DFT results

DFT (PBE) gives cubic HfO₂ (remark: doubtful: it includes the strain energy of another functional's geometry) an energy relative to the Pca21 phase of 55.62 meV/atom.